Calculated properties

InGaZnO₄ quenched into the amorphous state at 270 K ps⁻¹, Ga atom (bonded to 4 O; 3.28 Å from the defect) at interstitial H (charge -1; as a hydroxyl; nearest metals Ga at 2.4 Å, In at 2.6 Å, In at 2.6 Å, Zn at 3.0 Å and Ga at 3.2 Å) | HSE06 on r²SCAN geometries (remark: such values missed their lab check; a learned potential made the glass; it may ionize in a larger cell; metals trap two of the electrons, and in HSE06 such forms are almost never as stable as charge +1; includes a lasting rearrangement of the glass) | ⁷¹Ga quadrupolar coupling constant C_Q 29.6 MHz